Simulation summary

Compound	System	Theory	Remark	Result
Au substituted at the Ta position in non-crystalline Ta<sub>50</sub>Si<sub>20</sub>N<sub>30</sub>	mean over sites	PBEsol on r2SCAN geometries	not checked against measurements; a learned potential made the glass; only 1 site gave a value; sites were chosen for an easy hop of the host's atom	solute–vacancy binding energy for an adjacent Ta vacancy (positive = attraction) 0.64 eV
Li on Ta's site in amorphous TaB2	mean over sites	RPBE on r2SCAN geometries	not checked against measurements; a learned potential made the glass; sites were chosen for an easy hop of the host's atom	solute–vacancy binding energy for an adjacent Ta vacancy (positive = attraction) -0.09 eV; activation barrier for a jump into an adjacent vacant Ta site 0.39 eV; relative activation energy for vacancy hopping vs Ta (barrier difference less binding) -1.63 eV